DFT results

Calculations on Zn at the symmetric (10-13)[1-210] tilt GB in Ru (hcp) (Ru-site substitution, solute areal density 4.5 nm⁻²) with r2SCAN + Landauer transport (remark: this method missed its lab check on pure metals' clean boundaries; may not be converged) yield an added area-specific resistance vs. the undoped boundary of 0.244 fΩ m², a RA of 0.562 fΩ m², an electron reflection coefficient R (mean) of 49.7 % and an area-normalised Landauer conductance, G/A of 0.8846 ×10¹⁵ S/m².
With PBEsol, we obtain for iron (Fe) in Im-3m (shear plane (110), shear direction [1-11], remaining stresses zero) (remark: functionals differ widely for this metal) a true shear stress τ at γ = 21% of 9.30 GPa.
Calculations on SiF(NH2)2⁺ → NH2⁺ + SiF(NH2) (gas phase) with ωB97M-V//ωB97X-D3(BJ) (remark: not checked against measurements) yield a ΔE_diss(0 K) of 7.24 eV.
With r2SCAN + T-matrix and Boltzmann transport, we obtain for a Mg substitutional on B in boron nitride (BN) in F-43m (defect charge +1, spin moment 2 μ_B, phonon-electron scattering not included) (remark: this method missed its lab check on dopants that give free carriers; the defect's scattering is probably a little low; leaves out scattering by the defect's spin or reorientation; rough, as its spin state depends on the k-points; sensitive to a small gap between the defect's levels) a phonon thermal conductivity at 300 K and a defect density of 1 × 10¹⁷ cm⁻³ of 811 W/mK, a κ_L at 300 K with 1 × 10¹⁸ defects/cm³ of 786 W/mK, a κ_L at 300 K with 1 × 10¹⁹ defects/cm³ of 652 W/mK, a lattice heat conductivity for 1 × 10²⁰ defects per cubic centimetre at 300 K of 358 W/mK and a phonon heat conductivity for 1 × 10²¹ defects per cubic centimeter at 300 K of 127 W/mK.
Calculations on a C atom (bonded to 1 C at 1.52 Å and 3 Si at 1.95 to 2.01 Å; 1.5 Å from the defect's centre; 1.3 Å into the 4H-SiC from the interface at the Si face (0001) of 4H-SiC) at a C dangling bond (backed by three C, a C on a Si site of the top layer) (charge +1; 1.2 Å into the 4H-SiC from the interface at the Si face (0001) of 4H-SiC) in a stack of SiO2 on 4H-SiC(0001) and (000-1) (model 4) with HSE06 (remark: one small model of the interface) yield a ground-state intrinsic atomic orbital (IAO) charge on the carbon atom of -0.75 e.
With LAK on r2SCAN geometries, we obtain for a Ga atom (bonded to 5 O; 3.98 Å from the defect) at interstitial H (charge -1; as a hydroxyl; nearest metals Ga at 2.4 Å, Ga at 2.4 Å, Zn at 2.9 Å, Ga at 2.9 Å and Ga at 3.3 Å) in amorphous gallium zinc oxide with an atomic Ga:Zn ratio of 5:1 (remark: such values missed their lab check; a learned potential made the glass; metals trap two of the electrons, and in HSE06 such forms are almost never as stable as charge +1) a C_Q(⁷¹Ga) of -17.2 MHz.
With HSE06, we obtain for aluminum substituting for indium together with added hydrogen near the amorphous Al2O3/amorphous In3GaZn2O8 interface (6.6 angstroms inside the In3GaZn2O8 (amorphous) from interface 1) (remark: one site in one model; not checked against measurements) a passivation energy with respect to molecular H2 for E_F at midgap of amorphous In3GaZn2O8 (exothermic < 0) of -2.15 eV.
Calculations on the reaction Ti(N(CH3)2)(NH3)(Cp)* → Ti(N(CH3)2)(NH2)(Cp)* + H* on N/Ti-terminated TiN(100) with rev-vdW-DF2 (remark: this method puts whole depositions too far uphill) yield a ΔE_r (each adsorbed species calculated separately) of -0.78 eV.
With scalar-relativistic LDA, we obtain for the P + Ta system (two neutral atoms in free space) (lowest electronic state found, classical scattering, repulsive part of the potential, vs. center-of-mass energy) (remark: not checked against measurements) a momentum-transport cross section for collisions at 100 eV of 3.91 Å², a momentum-transport cross section for collisions at 300 eV of 2.43 Å², a momentum-transport cross section for collisions at 1000 eV of 1.27 Å² and a momentum-transport cross section for collisions at 3000 eV of 0.654 Å².
Calculations on the reaction O-H* + Ru(acac)2(CO)2 → O-Ru(acac)(CO)2* + Hacac (Ru(acac)2(CO)2 = bis(acetylacetonato)dicarbonylruthenium) at a full inhibitor layer of (dimethylamino)trimethylsilane (bound by SiMe3(NMe2) + H* → SiC3H9* + C2H7N; 0.7 per nm²) on methylated a-SiO2 slab modeling SiOCH, bearing 2.8 Si-CH3 groups and 1.4 OH groups per nm² (10 Pa gas pressure, 1.45 nm² cell) with transition-state theory on optB88-vdW//r2SCAN+rVV10 (remark: not checked against measurements; one patch of a glass that a learned potential made; the slab may have a lower form; with estimated vibrations) yield an Arrhenius desorption energy E_des of the gaseous product, T = 250 °C of 1.36 eV and a lg(k_des/s⁻¹) for gaseous product desorption, T = 250 °C of 5.7.
Calculations on the dissociation of ZnHF into ZnH and F in the gas phase with ωB97M-V//ωB97X-D3(BJ) (remark: not checked against measurements) yield a BDE(0 K) of 5.48 eV.
With r2SCAN+rVV10 with HSE06 band edges, we obtain for a Pd substitutional on W in 2H-tungsten diselenide (remark: less sure for a partly filled d or f shell; a charge may not be stable) a (−/2−) charge transition level above the VBM of 1.38 eV and a (−/2−) charge transition level below the CBM of 0.12 eV.
Calculations on the reaction Ru(Me-amd)2(CO)* → Ru(Me-amd)2* + CO* on Al-terminated RuAl(100) (Me-amd: N,N'-dimethylacetamidinate) with rev-vdW-DF2 (remark: this method puts whole depositions too far uphill) yield a ΔE_r (each adsorbed species calculated separately) of 1.56 eV.
Calculations on MgAl2Si2 in P-3m1 (DFT-r2SCAN optimised crystal structure) with LAK + Boltzmann transport with a constant relaxation time (remark: the same calculation in r2SCAN missed its lab check on Hall coefficients for a constant mean free path) yield an ordinary Hall coefficient R_0 at 295 K in a weak field parallel to a (negative for electron-like carriers) of -77.8 ×10⁻¹⁰ m³/C, a low-field ordinary R_H (295 K, H ∥ c) of -115 ×10⁻¹⁰ m³/C and a direction-averaged ordinary low-field Hall coefficient R_H at 295 K (negative for electrons) of -90.0 ×10⁻¹⁰ m³/C.
Calculations on an ordered monolayer of the thiol C11H24S (R-SH → RS* + H*, R = undecyl, H* on a surface anion) on pristine α-Al2O3(0001) (areal density 5.11 nm⁻², 1-molecule supercell) with rev-vdW-DF2 (remark: not checked against measurements) yield an average reaction energy per adsorbate (uncoated surface and gas as reference, negative = favourable) of -2.22 eV and an area-normalised energy of reaction between the uncoated substrate and the vapour (negative when exothermic) of -11.3 eV/nm².
Calculations on interstitial Cl in diamond (carbon) (atoms exchanged with reservoirs of the pure elements) with HSE06 (remark: a lower state may be missing; not checked against measurements) yield a midgap formation energy of 21.62 eV, a lowest-formation-energy charge state at midgap of 0.00 e, an E_form at the VBM (q = +1) of 19.70 eV, an E_form at the VBM (q = 0) of 21.62 eV and an E_form at the VBM (q = -1) of 24.66 eV.